DFT results

Task: estimate the r²SCAN+rVV10 result for the (001) SnCuLiTe2 surface (Pnma).
Answer: surface energy σ 0.34 J m⁻²

Q: What does DFT-HSE06 give for tetragonal BaC2 (I4/mmm)?
A: The calculated bandgap is 2.87 eV.